Crystal & Space group & Case & Theory & Remark & Result \\
\hline
ScGaAlN3 & I4mm & at 8 GPa & DFT-HSE06 & - & theoretical band gap 1.90 eV \\
Mg$_{2}$Sc$_{6}$N & Fm-3m & - & mBEEF & - & theoretical band gap 0.00 eV \\
Na$_{2}$BrCl & Cmmm & - & DFT-r2SCAN & - & enthalpy of formation -1.89 eV atom⁻¹ \\
V$_{2}$TaCrNb$_{2}$C$_{6}$ & C2 & - & DFT-PBEsol & not the ground state & density ρ 8.291 g/cc; avg. NN distance r$_{NN}$ 2.088 Å; a 5.265 Å; lattice parameter b 9.123 Å; unit-cell edge length c 5.247 Å; angle β between the conventional lattice vectors a and c 109.6 degrees \\